DFT results

At the PET-OMat-S (machine-learned potential) level, Zr$_{3}$FeSe$_{6}$ (R$\bar{3}$, No. 148) shows an isotropic shear modulus μ (Hill approximation) of 36.69 GPa, a Hill-averaged Young's modulus of 89.87 GPa, an elastic modulus C$_{11}$ of 112.7 GPa, an elastic modulus C$_{12}$ of 25.79 GPa, an elastic modulus C$_{13}$ of 30.75 GPa and an elastic modulus C$_{33}$ of 91.04 GPa.

According to PET-OMat-S (machine-learned potential), Ag3Cu4 (I4/mmm) has an isotropic shear modulus μ (Hill approximation) of 27.22 GPa, a Hill-averaged Young's modulus of 75.48 GPa, an elastic modulus C$_{11}$ of 135.2 GPa, an elastic modulus C$_{12}$ of 89.16 GPa, an elastic modulus C$_{13}$ of 107.2 GPa and an elastic modulus C$_{33}$ of 119.9 GPa.

According to BEEF-vdW, Be$_{4}$FeGe (F$\bar{4}$3m, No. 216) (on the lattice of Be4FeSi) has an isotropic shear modulus μ (Hill approximation) of 115.4 GPa, a Hill-averaged Young's modulus of 289.2 GPa, an elastic modulus C$_{11}$ of 412.1 GPa, an elastic modulus C$_{12}$ of 87.21 GPa, an elastic modulus C$_{44}$ of 91.50 GPa and a VRH Poisson's ratio of 0.254.

At the EAM (force field) level, Pd$_{7}$Ag (Fm$\bar{3}$m, No. 225) shows an isotropic shear modulus μ (Hill approximation) of 45.75 GPa, a Hill-averaged Young's modulus of 126.7 GPa, an elastic modulus C$_{11}$ of 218.7 GPa, an elastic modulus C$_{12}$ of 166.3 GPa, an elastic modulus C$_{44}$ of 66.43 GPa and a VRH Poisson's ratio of 0.385.

At the PET-MAD-S 1.6 (machine-learned potential) level, CaMg$_{5}$As$_{4}$ (P$\bar{3}$m1, No. 164) shows an isotropic shear modulus μ (Hill approximation) of 31.85 GPa, a Hill-averaged Young's modulus of 79.93 GPa, an elastic modulus C$_{11}$ of 107.3 GPa, an elastic modulus C$_{12}$ of 41.61 GPa, an elastic modulus C$_{13}$ of 24.93 GPa and an elastic modulus C$_{33}$ of 94.75 GPa.

At the PET-OMat-S (machine-learned potential) level, AlCu$_{11}$ (C2/m, No. 12) shows an isotropic shear modulus μ (Hill approximation) of 48.16 GPa, a Hill-averaged Young's modulus of 129.5 GPa, a VRH Poisson's ratio of 0.345, a speed of sound (longitudinal, polycrystalline) of 4.925 km/s, a v$_{t}$ (polycrystal) of 2.398 km/s and a Debye temperature (elastic) of 350.4 K.

At the GFN1-xTB (tight binding) level, AgCu$_{2}$Cl$_{4}$ (P$\bar{4}$2m, No. 111) shows an isotropic shear modulus μ (Hill approximation) of 5.32 GPa, a Hill-averaged Young's modulus of 14.66 GPa, an elastic modulus C$_{11}$ of 24.57 GPa, an elastic modulus C$_{12}$ of 17.60 GPa, an elastic modulus C$_{13}$ of 17.71 GPa and an elastic modulus C$_{33}$ of 25.34 GPa.

According to PBEsol, Au2CdSiSe3Te (Cm) (at 0.5 GPa) has an isotropic shear modulus μ (Hill approximation) of 14.90 GPa, a Hill-averaged Young's modulus of 39.91 GPa, a VRH Poisson's ratio of 0.340, a speed of sound (longitudinal, polycrystalline) of 2.852 km/s and a v$_{t}$ (polycrystal) of 1.406 km/s.

At the PET-OMat-S (machine-learned potential) level, Nb7Co (Im-3m) shows an isotropic shear modulus μ (Hill approximation) of 32.38 GPa, a Hill-averaged Young's modulus of 91.58 GPa, an elastic modulus C$_{11}$ of 260.7 GPa, an elastic modulus C$_{12}$ of 136.3 GPa, an elastic modulus C$_{44}$ of 20.24 GPa and a VRH Poisson's ratio of 0.414.

According to MACE-MPA-0 (machine-learned potential), Ag3PTe4 (P-43m) has an isotropic shear modulus μ (Hill approximation) of 9.15 GPa, a Hill-averaged Young's modulus of 25.13 GPa, an elastic modulus C$_{11}$ of 40.78 GPa, an elastic modulus C$_{12}$ of 29.16 GPa, an elastic modulus C$_{44}$ of 12.41 GPa and a VRH Poisson's ratio of 0.373.

According to SevenNet-l3i5 (machine-learned potential), V$_{3}$W$_{3}$Sb$_{2}$ (R32, No. 155) has an isotropic shear modulus μ (Hill approximation) of 52.05 GPa, a Hill-averaged Young's modulus of 144.3 GPa, an elastic modulus C$_{11}$ of 287.6 GPa, an elastic modulus C$_{12}$ of 176.0 GPa, an elastic modulus C$_{13}$ of 181.7 GPa and an elastic modulus C$_{33}$ of 251.5 GPa.

According to PBEsol, Cd$_{4}$SeTe$_{3}$ (P3m1, No. 156) (on the lattice of Cd4STe3) has an isotropic shear modulus μ (Hill approximation) of 13.11 GPa, a Hill-averaged Young's modulus of 36.13 GPa, an elastic modulus C$_{11}$ of 67.69 GPa, an elastic modulus C$_{12}$ of 42.38 GPa and an elastic modulus C$_{13}$ of 36.40 GPa.

At the PBEsol level, B$_{2}$AsSb (R3m, No. 160) shows an isotropic shear modulus μ (Hill approximation) of 101.2 GPa, a Hill-averaged Young's modulus of 236.6 GPa, an elastic modulus C$_{11}$ of 261.5 GPa, an elastic modulus C$_{12}$ of 50.75 GPa and an elastic modulus C$_{13}$ of 39.47 GPa.

At the r2SCAN level, SrSbO$_{3}$ (C2/m, No. 12) shows an isotropic shear modulus μ (Hill approximation) of 48.99 GPa, a Hill-averaged Young's modulus of 131.8 GPa, a VRH Poisson's ratio of 0.345, a speed of sound (longitudinal, polycrystalline) of 5.891 km/s and a v$_{t}$ (polycrystal) of 2.866 km/s.

At the PET-MAD-S 1.6 (machine-learned potential) level, Al$_{3}$B$_{4}$N$_{6}$As (R3m, No. 160) shows an isotropic shear modulus μ (Hill approximation) of 93.82 GPa, a Hill-averaged Young's modulus of 247.2 GPa, an elastic modulus C$_{11}$ of 346.7 GPa, an elastic modulus C$_{12}$ of 200.4 GPa, an elastic modulus C$_{13}$ of 90.71 GPa and an elastic modulus C$_{33}$ of 584.6 GPa.

At the r2SCAN+D3(BJ) level, XeC2O4F2 (C2/m) shows an isotropic shear modulus μ (Hill approximation) of 3.29 GPa, a Hill-averaged Young's modulus of 8.80 GPa and a VRH Poisson's ratio of 0.339.

At the LDA level, Ca$_{2}$ZnO$_{3}$ (P$\bar{3}$m1, No. 164) shows an isotropic shear modulus μ (Hill approximation) of 66.37 GPa, a Hill-averaged Young's modulus of 173.5 GPa, an elastic modulus C$_{11}$ of 239.1 GPa, an elastic modulus C$_{12}$ of 121.6 GPa and an elastic modulus C$_{13}$ of 93.63 GPa.

According to PBEsol, MgHg$_{3}$Se$_{3}$Te (Amm2, No. 38) has an isotropic shear modulus μ (Hill approximation) of 13.43 GPa, a Hill-averaged Young's modulus of 36.77 GPa, a VRH Poisson's ratio of 0.369, a speed of sound (longitudinal, polycrystalline) of 3.061 km/s, a v$_{t}$ (polycrystal) of 1.393 km/s and a Debye temperature (elastic) of 150.9 K.

According to optB88-vdW, Sc$_{2}$SeTe$_{2}$ (R$\bar{3}$m, No. 166) has an isotropic shear modulus μ (Hill approximation) of 20.12 GPa, a Hill-averaged Young's modulus of 49.98 GPa, an elastic modulus C$_{11}$ of 86.47 GPa, an elastic modulus C$_{12}$ of 21.27 GPa and an elastic modulus C$_{13}$ of 12.78 GPa.

According to PET-OMat-S (machine-learned potential), Sn$_{6}$SSe$_{4}$Te (P3m1, No. 156) has an isotropic shear modulus μ (Hill approximation) of 11.84 GPa, a Hill-averaged Young's modulus of 31.62 GPa, an elastic modulus C$_{11}$ of 66.71 GPa, an elastic modulus C$_{12}$ of 21.85 GPa, an elastic modulus C$_{13}$ of 25.20 GPa and an elastic modulus C$_{33}$ of 31.27 GPa.

At the PBEsol level, MgInF$_{5}$ (Immm, No. 71) shows an isotropic shear modulus μ (Hill approximation) of 29.53 GPa, a Hill-averaged Young's modulus of 78.88 GPa, a VRH Poisson's ratio of 0.336, a speed of sound (longitudinal, polycrystalline) of 5.446 km/s and a v$_{t}$ (polycrystal) of 2.708 km/s.

At the EAM (force field) level, Fe2Ni7 (P-62m) shows an isotropic shear modulus μ (Hill approximation) of 36.21 GPa, a Hill-averaged Young's modulus of 102.5 GPa, an elastic modulus C$_{11}$ of 365.1 GPa, an elastic modulus C$_{12}$ of 188.3 GPa, an elastic modulus C$_{13}$ of 99.58 GPa and an elastic modulus C$_{33}$ of 333.4 GPa.

According to PET-OMat-S (machine-learned potential), NiAlF6 (R-3) has an isotropic shear modulus μ (Hill approximation) of 53.38 GPa, a Hill-averaged Young's modulus of 118.3 GPa, an elastic modulus C$_{11}$ of 104.1 GPa, an elastic modulus C$_{12}$ of -12.28 GPa, an elastic modulus C$_{13}$ of 40.59 GPa and an elastic modulus C$_{33}$ of 149.3 GPa.

At the PET-OMAD-S (machine-learned potential) level, Ta$_{2}$V$_{2}$C$_{3}$ (R3m, No. 160) shows an isotropic shear modulus μ (Hill approximation) of 57.93 GPa, a Hill-averaged Young's modulus of 161.5 GPa, an elastic modulus C$_{11}$ of 439.5 GPa, an elastic modulus C$_{12}$ of 143.1 GPa, an elastic modulus C$_{13}$ of 179.3 GPa and an elastic modulus C$_{33}$ of 407.2 GPa.

At the MACE-MPA-0 (machine-learned potential) level, K$_{5}$PtAgO$_{2}$ (P4/mmm, No. 123) shows an isotropic shear modulus μ (Hill approximation) of 11.35 GPa, a Hill-averaged Young's modulus of 28.26 GPa, an elastic modulus C$_{11}$ of 34.46 GPa, an elastic modulus C$_{12}$ of 5.13 GPa, an elastic modulus C$_{13}$ of 8.30 GPa and an elastic modulus C$_{33}$ of 60.28 GPa.

At the PET-OMat-S (machine-learned potential) level, Ti$_{3}$Ru$_{2}$Al (P4/mmm, No. 123) (on the lattice of Ti3Cu2Al) shows an isotropic shear modulus μ (Hill approximation) of 51.96 GPa, a Hill-averaged Young's modulus of 139.8 GPa, an elastic modulus C$_{11}$ of 323.1 GPa, an elastic modulus C$_{12}$ of 63.16 GPa, an elastic modulus C$_{13}$ of 116.0 GPa and an elastic modulus C$_{33}$ of 163.4 GPa.

At the PET-OMat-S (machine-learned potential) level, Cr$_{3}$Mn$_{4}$ (I4/mmm, No. 139) shows an isotropic shear modulus μ (Hill approximation) of 97.01 GPa, a Hill-averaged Young's modulus of 228.3 GPa, an elastic modulus C$_{11}$ of 231.2 GPa, an elastic modulus C$_{12}$ of 59.14 GPa, an elastic modulus C$_{13}$ of 61.50 GPa and an elastic modulus C$_{33}$ of 231.7 GPa.

According to PET-MAD-S 1.6 (machine-learned potential), Mg$_{5}$Au$_{3}$ (Cmmm, No. 65) has an isotropic shear modulus μ (Hill approximation) of 26.85 GPa, a Hill-averaged Young's modulus of 70.92 GPa, a VRH Poisson's ratio of 0.321, a speed of sound (longitudinal, polycrystalline) of 3.556 km/s, a v$_{t}$ (polycrystal) of 1.826 km/s and a Debye temperature (elastic) of 230.8 K.

According to CHGNet 0.3.0 (machine-learned potential), MgNi$_{2}$TaO$_{6}$ (R3, No. 146) has an isotropic shear modulus μ (Hill approximation) of 38.43 GPa, a Hill-averaged Young's modulus of 102.3 GPa, an elastic modulus C$_{11}$ of 169.2 GPa, an elastic modulus C$_{12}$ of 81.79 GPa, an elastic modulus C$_{13}$ of 68.18 GPa and an elastic modulus C$_{33}$ of 138.8 GPa.

At the MACE-MPA-0 (machine-learned potential) level, Lu2ZnNi2 (Immm) shows an isotropic shear modulus μ (Hill approximation) of 34.74 GPa, a Hill-averaged Young's modulus of 92.57 GPa, a VRH Poisson's ratio of 0.332, a speed of sound (longitudinal, polycrystalline) of 3.702 km/s, a v$_{t}$ (polycrystal) of 1.856 km/s and a Debye temperature (elastic) of 238.5 K.

According to PBEsol, Lu3Pb7 (Cmmm) has an isotropic shear modulus μ (Hill approximation) of 20.95 GPa, a Hill-averaged Young's modulus of 56.08 GPa, a VRH Poisson's ratio of 0.338, a speed of sound (longitudinal, polycrystalline) of 2.649 km/s, a v$_{t}$ (polycrystal) of 1.310 km/s and a Debye temperature (elastic) of 146.2 K.

According to MACE-MPA-0 (machine-learned potential), CrCo$_{5}$ (Cmmm, No. 65) has an isotropic shear modulus μ (Hill approximation) of 114.6 GPa, a Hill-averaged Young's modulus of 289.1 GPa, a VRH Poisson's ratio of 0.261, a speed of sound (longitudinal, polycrystalline) of 6.331 km/s, a v$_{t}$ (polycrystal) of 3.600 km/s and a Debye temperature (elastic) of 538.2 K.